Simulation summary

hexagonal lanthana, Ga-on-La substitution | r2SCAN with HSE06 band edges | zero phonon line (hole capture at charge -2) 3.58 eV | relaxation energy (hole capture at charge -2) 1.62 eV | mean phonon energy (hole capture at charge -2) 38 meV | lower bound on the Huang Rhys factor (hole capture at charge -2) 42.5 | classical barrier to nonradiative capture (hole capture at charge -2) 0.59 eV | emission width at 300 K (hole capture at charge -2) 0.74 eV
MgZn3Se4 [P-43m], Ag on Mg's site, an ordered alloy | HSE06 | zero phonon line (electron capture at charge 0) 2.03 eV | relaxation energy (electron capture at charge 0) 0.25 eV | mean phonon energy (electron capture at charge 0) 21 meV | lower bound on the Huang Rhys factor (electron capture at charge 0) 11.7 | classical barrier to nonradiative capture (electron capture at charge 0) 3.23 eV | emission peak if radiative (electron capture at charge 0) 1.79 eV
α-cristobalite SiO2(101) with a single-silanol density of 4.9 nm⁻², band of the C-H stretch of CH bonded to two C and Ru (the lower in wavenumber of 2 such; 3 modes per cell) at the reacting site after the step Ru(chd)(CO)3 → Ru(chd)(CO)2* + CO (chd = 1,3-cyclohexadiene), supercell cross-section 1.6 nm² | PBEsol (remark: such values missed their lab check in r2SCAN+rVV10; the product may have lower forms) | harmonic wavenumber (intensity-weighted mean) 3056 cm-1
SiH3Cl* dissociation to SiH2Cl* + H* over F-precovered (15.4 nm⁻²), Si-terminated C54-TiSi2(111), cell cross-section 1.36 nm^2 | optB88-vdW//rev-vdW-DF2 (remark: the same calculation in rev-vdW-DF2 missed its lab check on clean surfaces' barriers; the surface itself rearranges; the layer rearranges into a lower form than its reference; the layer has a lower arrangement that the search missed; the barrier may be too high, as the path starts above the reactants' lowest state; counts from the reactant's rearranged layer; the top may be too high, as its layer is in a higher form than the reactant's; may include a further rebuilding of the surface) | activation barrier from the adsorbed reactant 2.23 eV
bare monoclinic HfO2(001), surface O atom (bonded to 4 Hf; 2.8 Å below the adsorbate-free surface's top heavy atom) beside intact adsorbed CHF3, coverage 0.95 per nm² | HSE06 ΔSCF on r2SCAN+rVV10 geometries (remark: its lab check passed, but had no case like this; the surface is metastable, as it has a lower form; a bond of the surface opens) | core-level O 1s binding energy (from the vacuum level of the adsorbate-free surface, calibrated to one measured line) 536.08 eV | core-level O 1s binding-energy shift (relative to the substrate's own line) 0.03 eV
the reaction CH3OH* → CH2OH* + H* on Ru(10-15) precovered with 2.2 tmm per nm², 1.35 nm² cell, tmm: trimethylenemethane | r2SCAN+rVV10//rev-vdW-DF2 (remark: not checked against measurements; the layer rearranges into a lower form than its reference; the layer has a lower arrangement that the search missed; the search may have missed a lower arrangement of the layer) | reaction energy (each species adsorbed separately) -0.36 eV
a-GaZnO (Ga:Zn = 5:1), Ga atom (bonded to 4 O; 3.51 Å from the defect) at an O vacancy holding one H (charge -1; as H on metal; the missing O was bonded to 2 Ga and 2 Zn; nearest metals Zn at 1.6 Å, Ga at 1.8 Å, Ga at 2.1 Å, Zn at 2.2 Å and Ga at 3.2 Å) | HSE06 on r2SCAN geometries (remark: such values missed their lab check; a learned potential made the glass; metals trap two of the electrons) | quadrupole coupling C_Q of ⁷¹Ga 16.1 MHz
GaN(10-10), with one F on each top Ga and one H on each top N, O atom (in Cl2MoO2; bonded to Mo) of reacted MoO2Cl2 (turned into Cl2FMoO2 (with F from the slab, on F and Ga)), coverage 1.01 per nm² | r2SCAN ΔSCF on r2SCAN+rVV10 geometries (remark: not checked against measurements; other products may be lower) | core-level O 1s binding-energy shift (relative to O bonded to Mo in gaseous MoO2Cl2) -0.82 eV | initial-state part of the O 1s shift (relative to O bonded to Mo in gaseous MoO2Cl2) 0.60 eV | final-state (screening) part of the O 1s shift (relative to O bonded to Mo in gaseous MoO2Cl2) -1.42 eV
Ir-on-Ir(100) thermal ALD (Ir(C5H5)(CO)2 → O3 → H2), doses: 10 Pa for 2 s then 100 Pa for 10 s then 100 Pa for 10 s, with 5 s purges | a mean-field microkinetic model on rev-vdW-DF2 (worse than guessing on published processes) (remark: this model missed its lab check; the precursor already loosens a ligand as it lands; the model has no sink for the precursor's carbon, so any that stays limits growth; the precursor may go on decomposing, so the real window may end far lower; the film may be impure) | lowest temperature of the ALD window (scanned from 50 to 400 °C) 50 °C
reaction Rh(MeCp)(chd)* → Rh(chd)* + (MeCp)* on Rh(111) precovered with 7.6 O per nm², 1.57 nm² cell, chd: 1,3-cyclohexadiene | RPBE//rev-vdW-DF2 (remark: includes a transfer of charge that depends on the cell, and is probably overstated; the layer has a lower arrangement that the search missed; the search may have missed a lower arrangement of the layer) | activation barrier from the adsorbed reactant 1.80 eV
amorphous InGaZnO4, Ga atom (bonded to 4 O; 3.67 Å from the defect) at interstitial H (charge +1; as a hydroxyl; nearest metals In at 2.5 Å, Zn at 2.5 Å, Zn at 2.5 Å, Ga at 2.8 Å and Zn at 3.1 Å) | r2SCAN (remark: such values missed their lab check; a learned potential made the glass) | quadrupole coupling C_Q of ⁷¹Ga 26.0 MHz | field-gradient asymmetry η 0.55
AlH(CH3) adsorbed on Al/Sc-terminated Al3Sc(111) precovered with 8.6 Cl per nm², 1.16 nm² cell | optB88-vdW//rev-vdW-DF2 (remark: the same calculation in rev-vdW-DF2 missed its lab check on clean surfaces; an adsorbed state may be short-lived; it binds differently on the clean surface) | change in adsorption energy from the clean surface (positive if weaker) 0.17 eV
bilayer of GaSe-type GaInSe2 (Se-In-Ga-Se from the bottom) on ZrSe2 in AbC BccB stacking, stacking sequence read from the bottom up, capital letters denote anions, lattice-matched by strain | rev-vdW-DF2 (remark: not checked against measurements) | valence band maximum relative to the vacuum above -5.641 eV | conduction band minimum relative to the vacuum above -5.051 eV
tantalum diboride [P6/mmm], vacancy-mediated migration of Pd, Ta-site substitutional–vacancy pair, vacancy also on the Ta site | optB86b-vdW on r2SCAN geometries (remark: not checked against measurements) | solute-vacancy binding energy (positive if they attract) 0.09 eV
Br-terminated Si(100)-(2×1) (one Br per dimer atom), one impact of a neutral 25 eV Br atom, polar angle 0°, aim 0.1 Å from highest Si, trajectory clearing Br at 2.1 Å above the top by 0.77 Å and Si at the top by 0.10 Å, T_slab = 0 K, at F_max on the projectile | RPBE on r2SCAN geometries (remark: not checked against measurements; one trajectory, not a mean) | potential energy (relative to the slab at rest and the projectile far away) 10.57 eV
Si–N bond cleavage in the silicon nitride cluster model Si(OH)F2-NHSiH3 by F⁻ with NH4⁺ in aqueous solution, 1 M pre-complexed etchant, +3 explicit H2O, associative route | ωB97M-V/C-PCM//B3LYP-D4 (remark: this method missed its lab check; ωB97M-V's Si-N barriers are far below those from measured etch rates) | Gibbs energy barrier at 25 °C (largest rise from the reactants or any minimum reached first) 44.8 kJ/mol | log10 of the Eyring rate per bond in s⁻¹ (25 °C, 1 mol/L of preassociated etchant) 4.9
aqueous-phase reaction between NH2OH and GeH3(GeH3) forming GeH3(ONH2) and GeH4, 1 M undissociated species in pure water, implicit solvent only | r2SCAN-D4/SMD//B3LYP-D4 (remark: checked against only a few measurements) | Gibbs energy of reaction at 25 °C 13.0 kJ/mol
titanium dioxide [P4_2/mnm], rutile-type, [100] uniaxial tension, all other stress components relaxed | RPBE (remark: past the first instability in r2SCAN) | true tensile stress (at 17.5% tensile strain) 21.8 GPa | true tensile stress (at 20% tensile strain) 23.2 GPa | true tensile stress (at 22.5% tensile strain) 24.0 GPa | true tensile stress (at 25% tensile strain) 24.4 GPa | true tensile stress (at 27.5% tensile strain) 24.1 GPa | true tensile stress (at 30% tensile strain) 23.8 GPa
monoclinic HfO2(001) film on an amorphous SiO2 substrate, O vacancy (charge +2; 2.5 Å into the monoclinic HfO2 from the interface; nearest its centre are O at 1.8 Å, O at 2.2 Å and Hf at 2.3 Å) in a stack | PBEsol on HSE06 geometries (remark: atoms' shifts narrowly missed their lab check; one small model of the interface) | initial-state O 1s binding-energy shift caused by the defect (one atom 1.8 Å from the defect's centre) 0.75 eV | initial-state O 1s binding-energy shift caused by the defect (one atom 2.2 Å from the defect's centre) 0.88 eV | initial-state Hf 4f binding-energy shift caused by the defect (one atom 2.3 Å from the defect's centre) 0.23 eV | initial-state Hf 4f binding-energy shift caused by the defect (one atom 2.4 Å from the defect's centre) 0.74 eV | initial-state Hf 4f binding-energy shift caused by the defect (one atom 2.5 Å from the defect's centre, the lower in value of 2 sorts there) 0.23 eV | initial-state Hf 4f binding-energy shift caused by the defect (one atom 2.5 Å from the defect's centre, the higher in value of 2 sorts there) 0.37 eV
reaction SiCl4* → SiCl3* + Cl* on Si-terminated PtSi(011) (axes b < a < c) precovered with 3.8 PF3 per nm², cell cross-section 1.58 nm^2 | optB88-vdW//rev-vdW-DF2 (remark: the same calculation in rev-vdW-DF2 missed its lab check on clean surfaces' barriers; the layer has a lower arrangement that the search missed; the barrier may be too high, as the path starts above the reactants' lowest state; the surface itself rearranges; the layer rearranges into a higher form than its reference, and a lower one may exist) | activation barrier from the adsorbed reactant 1.04 eV | energy of the transition state relative to the gas-phase reactant 0.51 eV
zinc-blende Si0.5Ge0.5 [F-43m], H-vacancy pair (H_{i}–Va_{Si}), chemically ordered alloy, total spin moment of 2 μ_B in the -1 charge state and 1 μ_B in the -2 charge state | DD-r2SCAN (remark: the spin is unsure) | mass-weighted displacement ΔQ between the charge states (-1/-2) 2.52 amu^½ Å | largest displacement of an atom between the charge states (-1/-2) 0.13 Å
ruthenium monosilicide [Pm-3m], at a constant hydrostatic pressure of 4 GPa | RPBE | lattice constant a 2.933 Å; vs observed: RuSi (CsCl type, Pm-3m) at ambient pressure: a = 2.909 Å
amorphous In-Zn oxide (In:Zn = 1:3), O atom (neighbours Zn at 1.97 Å (which has 4 O), Zn at 2.01 Å (4 O), In at 2.10 Å (5 O), In at 2.34 Å (6 O)), defect-free, quenched sample 5, 1 eV broadening, energy scale calibrated to ZnO's measured peak | r2SCAN with a full core hole (remark: not checked against measurements; a learned potential made the glass) | peak cross-section of the O K-edge absorption (1st of 2 peaks) 1.14 Mb | peak cross-section of the O K-edge absorption (2nd of 2 peaks) 0.63 Mb
a 4-atom Zn cluster on bare β-Si3N4(0001), lowest form found, unreacted with the surface | HSE06+D3(BJ)//r2SCAN+rVV10 (remark: the same calculation in r2SCAN+rVV10 missed its lab check; the intact adatom is only metastable; the surface is metastable, as it has a lower form) | binding energy per atom against isolated adatoms (positive if bound) 0.19 eV
Al(CH3)2Cl + CH3 → Al(CH3)2 + CH3Cl (abstraction, gas phase) | transition-state theory with Eckart tunneling on ωB97M-V//ωB97X-D3(BJ) | log10 of the rate constant in cm³ molecule⁻¹ s⁻¹ (200 °C, high-pressure limit) -31.1
gas-phase conversion of Hf(NH2)Cl3 to Hf(NH2)2Cl2 via protonolysis by NH3 with release of HCl | transition-state theory with Eckart tunneling on ωB97M-V//ωB97X-D3(BJ) (remark: this method missed its lab check on rates) | log10 of the reaction probability per collision (100 °C, high-pressure limit) -15.2 | log10 of the reaction probability per collision (200 °C, high-pressure limit) -12.9 | log10 of the reaction probability per collision (300 °C, high-pressure limit) -11.4 | log10 of the reaction probability per collision (400 °C, high-pressure limit) -10.3
clean (110) surface of GaSb, reaction SiH4(g) → SiH3* + H* (dissociative adsorption; SiH3 goes to the Ga atom and H to the Sb atom) at two bonded surface atoms (bare Ga and bare Sb), periodic surface cell, 1.58 nm² | rev-vdW-DF2//r2SCAN+rVV10 (remark: r2SCAN+rVV10 missed its lab check on barriers) | activation barrier (from the adsorbed state) 1.14 eV | transition-state energy (relative to the separated reactants) 0.87 eV | reverse barrier 0.60 eV | overall barrier (largest rise from any state to a later one) 1.14 eV
initially bare cubic TaN(100), then modified (added O: 5.2 per nm²), recoil ejection of O from the surface, kick along the outward normal to the O atom, which has 2 O-Ta bonds to the surface and is outermost, 0.77 nm² cell at 0 K | r2SCAN+rVV10 on r2SCAN geometries (remark: not checked against measurements; r2SCAN probably overstates the slab's magnetism) | frozen-atom removal energy (to take neutral O far away with every atom frozen) 8.12 eV
Cl transfer to the surface (SiH3Cl* → SiH3* + Cl*) on the Si-terminated (112) slab of tetragonal WSi2 with a preadsorbed F layer of 16.9 atoms nm⁻², cell cross-section 1.24 nm^2 | harmonic transition-state theory on rev-vdW-DF2 (remark: this method missed its lab check on clean surfaces' barriers; the surface itself rearranges; the layer has a lower arrangement that the search missed; the layer rearranges into a higher form than its reference, and a lower one may exist; may include a further rebuilding of the surface) | log10 of the forward rate constant in s⁻¹ (200 °C) -32.9 | log10 of the forward rate constant in s⁻¹ (300 °C) -25.2 | log10 of the forward rate constant in s⁻¹ (400 °C) -19.8
gallium arsenide, vacancy-Fe pair (Va_{Ga}–Fe_{Ga}), most stable configuration on the diffusion path | PBEsol (remark: the same calculation in r2SCAN missed its lab check) | lowest principal value of the elastic dipole (positive if it expands the crystal) (charge -3, Fermi level at the valence band top) -10.0 eV | middle principal value of the elastic dipole (positive if it expands the crystal) (charge -3, Fermi level at the valence band top) -9.1 eV | highest principal value of the elastic dipole (positive if it expands the crystal) (charge -3, Fermi level at the valence band top) -8.4 eV
nickel disilicide [Fm-3m], N bound to the Ni vacancy, N coordinated by 3 Si, vacancy formation energy included, N referenced to N2 gas and removed Ni to elemental Ni | r2SCAN (remark: not checked against measurements) | solution energy (without zero-point energy) 2.82 eV | solution energy (with zero-point energy) 2.85 eV
Σ = 5 (310) symmetric tilt boundary about [001] in fcc copper decorated with substitutional zinc, one Zn atom per 0.20 nm² of GB area, tension normal to the GB at 0 K, lateral lattice parameters fixed, 40-site bicrystal, minimum width 3.6 Å, GB spacing 12 Å | RPBE (remark: not checked against measurements; too small to tell from the scatter between runs) | change in the ideal tensile strength from the clean boundary's 1.1 %